At the GGA-PBEsol level, trigonal Co$_2$FeSi$_6$ (P$\bar{3}$m1) (+2% strain applied along the [0001] axis) shows a calculated band gap of 0.00 eV.
According to r²SCAN, AlMo$_3$C$_2$ MAX phase (+2.4% biaxial strain parallel to (0001)) has a calculated band gap of 0.00 eV.
At the HSE level, cubic NiHfGe (F$\bar{4}$3m) (-2% biaxial strain parallel to (001)) shows a calculated smallest direct gap of 1.547 eV.
According to r²SCAN, a two-dimensional (2D) nanosheet of ordered AlTe$_{0.5}$Se$_{0.5}$ (remark: doubtful) has an ionization potential of 5.59 eV.